GGA-PBEsol gives RbAmO₂F₂ [R3̄m, No. 166] ((112̄0) plane strained biaxially by +2.25%) a lattice parameter c of 20.23 Å, a calculated density of 6.305 g/cm³, an average distance from each atom to its closest neighbor of 2.208 Å, a distance from rubidium to the closest atom in its first coordination shell of 2.885 Å and an out-of-plane strain ε_⊥ for the (112̄0) orientation of -1.789 %.

r2SCANh predicts that InGa₃Al₄As₈ [C2, No. 5] (at 4.5 GPa) has a calculated energy band gap of 1.88 eV.

HSE predicts that Ti3Se4 [C2/m] (+1.5% uniaxial strain along [001]) (remark: doubtful: the run may have ended in a false, metastable or unconverged electronic or spin state) has a net spin moment of 0.00 μB per atom.

r²SCAN gives In2Sc3Ga2N7 [I4mm] a calculated density of 6.289 g/cm³, an average distance from each atom to its closest neighbor of 2.177 Å, a lattice parameter along the a axis of 3.185 Å, a lattice parameter c of 31.34 Å and a d_avg (In site to first-shell neighbours) of 2.278 Å.

GGA-PBEsol predicts that Hf₃Zr₃PtCu [R3, No. 146] has a frequency of the lowest Γ-point optical mode (negative values denote imaginary frequencies) of 74.93 cm⁻¹.

r²SCAN predicts that TbRu₂GeC [Cmcm, No. 63] has a net spin moment of 1.22 μB per atom.

MACE-MPA-0 (machine-learned potential) gives Ni₃AlS₄ [I4̄2m, No. 121] (remark: without LO-TO splitting) a maximum zone-center phonon frequency (no LO-TO splitting) of 382 cm⁻¹.

PBE0 gives BeZnHg₃Te₅ [Pm, No. 6] a calculated energy band gap of 1.39 eV.

HISS+SOC predicts that YPdAl5 [P4/mmm] has an electronic DOS in a window of about ±0.2 eV centered on the Fermi energy of 0.256 states/eV per atom, a shear modulus (VRH average) of 71.18 GPa, an aggregate Young's modulus Y (VRH) of 172.2 GPa, a stiffness matrix element C11 of 214.2 GPa, a stiffness matrix element C12 of 18.68 GPa and a stiffness matrix element C13 of 53.34 GPa.

mTASK predicts that wurtzite-stannite Cu₂CdSiS₄ (remark: doubtful: the run may have ended in a false, metastable or unconverged electronic or spin state) has a calculated energy band gap of 2.29 eV. When it is measured, the band gap is 2.45 eV (orthorhombic).

r²SCAN gives TaWMo₂C₄ [P3m1, No. 156] a formation energy of -0.23 eV/atom.

GGA-PBEsol predicts that YB₂C₂ [P4/mbm, No. 127] has a cell volume per atom of 10.0 Å^3/atom.

GGA-PBEsol gives Ni₂Pd₅ [C2/m, No. 12] a cell volume per atom of 13.5 Å^3/atom.

r²SCAN gives RbAlSe₂O₈ [P3̄m1, No. 164] (at 12 GPa) (remark: doubtful) a m_h* (harmonic average over directions) of 2.445 m_e.

r²SCAN gives PbGe3Si14C2 [Pm] (+2% biaxial strain in the (100) plane) a lattice parameter along the a axis of 6.508 Å, a unit-cell edge length b of 3.872 Å, a lattice parameter c of 16.03 Å, a calculated density of 3.497 g/cm³, an average distance from each atom to its closest neighbor of 2.254 Å and a distance from germanium to the closest atom in its first coordination shell of 2.244 Å.

mBEEF gives CrCo [Pnma, No. 62] a cell volume per atom of 10.3 Å^3/atom.